Computed values

Crystal & Symmetry & Case & Theory & Result \\
\hline
As$_{2}$AuU & P4/nmm & - & GGA-PBEsol & heat of formation -0.4 eV/atom \\
thiourea (CH$_{4}$N$_{2}$S) phase VI & - & P = 2 GPa & r2SCAN+D3(BJ) & average volume per atom 9 Å^3/atom \\